alpha-quartz SiO2 (P3221), Sn on Si's site next to interstitial O, charge +1, spin 1/2, about C1 symmetry, nucleus: Si with 4 O at 1.60 to 1.62 Å, 3.5 Å from the atom with the most spin | hybrid DFT (HSE06) | atomic spin population (Voronoi partitioning) 0.000 electrons
4H-SiC (P63mc), interstitial F next to interstitial F, 4H polytype, charge -1, spin 1/2, about Cs symmetry, nucleus: Si with 4 C at 1.89 Å, 3.04 Å from the atom with the most spin | PBEsol on HSE06 geometries (remark: this charge is never the stable one) | atomic spin population (Voronoi partitioning) 0.003 electrons
c-Si, interstitial vanadium atom, charge 0, spin 5/2, about Td symmetry, nucleus: Si with 4 Si at 2.35 to 2.40 Å and 1 V at 2.72 Å, 2.72 Å from the atom with the most spin, mean of 6 alike | DD-PBE0 on HSE06 geometries (remark: the ground state is unsure) | atomic spin population (Voronoi partitioning) 0.095 electrons
ferroelectric orthorhombic HfO$_{2}$, Si replacing Hf (Si$_{\mathrm{Hf}}$), charge +1, spin 1/2, about C1 symmetry, nucleus: Hf with 7 O at 2.10 to 2.24 Å, 3.62 Å from the atom with the most spin | r2SCAN on HSE06 geometries (remark: the electron may be partly the host's own) | atomic spin population (Voronoi partitioning) -0.001 electrons
β-Si$_{3}$N$_{4}$ (P6$_{3}$/m), N-on-Si antisite (N$_{\mathrm{Si}}$), charge -2, spin 1/2, about C1 symmetry, nucleus: Si with 4 N at 1.73 to 1.78 Å, 2.76 Å from the atom with the most spin | DD-PBE0 on HSE06 geometries | atomic spin population (Voronoi partitioning) 0.017 electrons
ZrHfO$_{4}$ (Pc), O vacancy complexed with a Zr vacancy (V$_{\mathrm{O}}$–V$_{\mathrm{Zr}}$), polar orthorhombic phase, Hf and Zr in alternate (001) planes, charge -1, spin 1/2, on the O site with 1 Hf and 2 Zr at a mean 2.11 Å, about C1 symmetry, nucleus: Hf with 7 O at 2.09 to 2.23 Å, 2.09 Å from the atom with the most spin | DD-PBE0 on HSE06 geometries (remark: this charge is never the stable one) | atomic spin population (Voronoi partitioning) -0.006 electrons
diamond (C), substitutional Al dopant (Al$_{\mathrm{C}}$), charge 0, spin 1/2, about C3v symmetry, nucleus: C with 4 C at 1.53 to 1.55 Å, 2.34 Å from the atom with the most spin, mean of 3 alike | r2SCAN on HSE06 geometries | atomic spin population (Voronoi partitioning) 0.038 electrons
Si$_{2}$N$_{2}$O (Cmc2$_{1}$), Ti replacing Si (Ti$_{\mathrm{Si}}$), charge -1, spin 1/2, about C1 symmetry, nucleus: Si with 1 O at 1.63 Å and 3 N at 1.67 to 1.74 Å, 3.01 Å from the atom with the most spin | hybrid DFT (HSE06) | atomic spin population (Voronoi partitioning) 0.009 electrons | local s-channel spin population (PAW-sphere projection) 0.003 electrons | spin-up minus spin-down p occupation in the atom's PAW sphere 0.003 electrons | d contribution to the site's PAW-sphere spin magnetisation 0.001 electrons
bixbyite In$_{2}$O$_{3}$, Si replacing In complexed with an O self-interstitial (Si$_{\mathrm{In}}$–O$_{\mathrm{i}}$), charge +2, spin 1/2, on the In site with 6 O at a mean 2.19 Å, about C1 symmetry, nucleus: Si with 6 O at 1.73 to 1.92 Å, part of the defect, 1.87 Å from the atom with the most spin | hybrid DFT (HSE06) | atomic spin population (Voronoi partitioning) -0.007 electrons | local s-channel spin population (PAW-sphere projection) -0.002 electrons | spin-up minus spin-down p occupation in the atom's PAW sphere -0.004 electrons | d contribution to the site's PAW-sphere spin magnetisation -0.003 electrons
rutile SnO$_{2}$, Al replacing Sn (Al$_{\mathrm{Sn}}$), charge 0, spin 1/2, about C2v symmetry, nucleus: Sn with 6 O at 2.06 to 2.11 Å, 4.8 Å from the atom with the most spin | hybrid DFT (HSE06) | atomic spin population (Voronoi partitioning) 0.000 electrons
ZnGaInO$_{4}$ (P2/m), Sn replacing In complexed with a Zn-on-Ga antisite (Sn$_{\mathrm{In}}$–Zn$_{\mathrm{Ga}}$), Ga and Zn ordered in rows, charge +1, spin 1/2, on the In site with 6 O at a mean 2.19 Å, about Cs symmetry, nucleus: O with 1 Zn at 2.00 Å and 3 In at 2.16 to 2.17 Å, 2.89 Å from the atom with the most spin, mean of 2 alike | r2SCAN on HSE06 geometries | atomic spin population (Voronoi partitioning) 0.047 electrons
corundum (Al$_{2}$O$_{3}$), interstitial Cu atom (Cu$_{\mathrm{i}}$), charge 0, spin 1/2, about C1 symmetry, nucleus: Cu with 6 O at 2.01 to 2.35 Å and 2 Al at 2.12 to 2.28 Å, part of the defect, 2.12 Å from the atom with the most spin | hybrid DFT (HSE06) (remark: this charge is never the stable one) | atomic spin population (Voronoi partitioning) 0.231 electrons | local s-channel spin population (PAW-sphere projection) 0.101 electrons | spin-up minus spin-down p occupation in the atom's PAW sphere 0.031 electrons | d contribution to the site's PAW-sphere spin magnetisation 0.016 electrons